{"compound": "amorphous multicomponent oxide with In, Ga and Zn cations in a mole ratio of 1:1:2", "system": "O atom (bonded to 1 In, 1 Ga and 1 Zn; 1.81 Å from the defect) at interstitial H (charge +1; as a hydroxyl; nearest metals Ga at 2.4 Å, Ga at 2.6 Å, In at 2.8 Å, Zn at 3.1 Å and In at 3.3 Å)", "method": "r2SCAN meta-GGA", "remark": "such values missed their lab check; a learned potential made the glass; the sign means little, as η is near 1", "NQCC C_Q for ¹⁷O [MHz]": 3.70, "quadrupolar asymmetry": 0.95}
{"compound": "amorphous InGaZnO4", "system": "O atom (bonded to 1 In, 1 Ga and 1 Zn; 3.32 Å from the defect) at an O vacancy holding one H (charge +1; as H on metal; the missing O was bonded to 2 In and 2 Zn; nearest metals Zn at 1.9 Å, In at 2.0 Å, In at 2.4 Å, Zn at 2.5 Å and Zn at 3.8 Å)", "method": "r2SCAN meta-GGA", "remark": "such values missed their lab check; a learned potential made the glass; the sign means little, as η is near 1", "NQCC C_Q for ¹⁷O [MHz]": 3.96, "quadrupolar asymmetry": 0.92}
{"compound": "amorphous multicomponent oxide with In, Ga and Zn cations in a mole ratio of 3:1:2", "system": "O atom (bonded to 1 In and 2 Ga; 2.75 Å from the defect) at an O vacancy holding one H (charge -1; as H on metal; the missing O was bonded to 1 In, 1 Ga and 2 Zn; nearest metals Zn at 1.9 Å, Ga at 1.9 Å, Zn at 2.4 Å, In at 3.2 Å and Ga at 3.4 Å)", "method": "LAK on r2SCAN geometries", "remark": "such values missed their lab check; a learned potential made the glass; it may ionize in a larger cell; metals trap two of the electrons, and in HSE06 such forms are almost never as stable as charge +1", "NQCC C_Q for ¹⁷O [MHz]": 5.92}
{"compound": "amorphous indium zinc oxide with an atomic In:Zn ratio of 1:2", "system": "O atom (bonded to 2 In and 2 Zn at 1.95 to 2.60 Å), defect-free quenched configuration #1", "method": "HSE06 on r2SCAN geometries", "remark": "such values missed their lab check; a learned potential made the glass", "NQCC C_Q for ¹⁷O [MHz]": -1.83}
{"compound": "amorphous In-Ga-Zn oxide (In:Ga:Zn = 10:1:1)", "system": "O atom (bonded to 4 In at 2.19 to 2.25 Å), defect-free, quenched sample 4", "method": "r2SCAN meta-GGA", "remark": "such values missed their lab check; a learned potential made the glass", "NQCC C_Q for ¹⁷O [MHz]": -1.93, "quadrupolar asymmetry": 0.68}
{"compound": "amorphous multicomponent oxide with In, Ga and Zn cations in a mole ratio of 3:2:1", "system": "O atom (bonded to 2 In and 1 Zn; 3.33 Å from the defect) at interstitial H (charge +1; as a hydroxyl; nearest metals Ga at 2.4 Å, In at 2.6 Å, Zn at 2.6 Å, Ga at 2.8 Å and In at 3.1 Å)", "method": "r2SCAN meta-GGA", "remark": "such values missed their lab check; a learned potential made the glass", "NQCC C_Q for ¹⁷O [MHz]": 5.77, "quadrupolar asymmetry": 0.45}
{"compound": "amorphous gallium zinc oxide with an atomic Ga:Zn ratio of 1:2", "system": "O atom (bonded to 2 Ga and 2 Zn at 1.87 to 2.21 Å), defect-free quenched configuration #2", "method": "r2SCAN meta-GGA", "remark": "such values missed their lab check; a learned potential made the glass", "NQCC C_Q for ¹⁷O [MHz]": 1.53, "quadrupolar asymmetry": 0.85}
{"compound": "amorphous indium gallium oxide with an atomic In:Ga ratio of 3:1", "system": "O atom (bonded to 3 In and 1 Ga; 3.08 Å from the defect) at an O vacancy (charge 0; the missing O was bonded to 1 In and 2 Ga; nearest metals Ga at 1.5 Å, In at 1.9 Å, Ga at 2.4 Å, Ga at 2.7 Å and Ga at 3.5 Å)", "method": "LAK on r2SCAN geometries", "remark": "such values missed their lab check; a learned potential made the glass", "NQCC C_Q for ¹⁷O [MHz]": 2.44}